Simulation summary

BaSrFeTaO6 (F-43m)
functional: LDA+U
remark: not the ground state; doubtful
harmonic mean of the directional hole effective masses: 0.681 m0

HfVTa4Nb4 (P-1, no. 2)
functional: DFT-PBEsol
V/N: 17.5 Å³/atom

Co4Ni (I4/m, no. 87)
functional: DFT-HSE06
remark: doubtful: the cell isn't fully relaxed
net spin moment: 1.73 Bohr magnetons per atom

SrCu3O4 (Cmmm, no. 65), -0.5% uniaxial strain parallel to [010]
functional: PBEsol+U
remark: doubtful
maximum spin magnetic moment on a single atom: 0.585 μB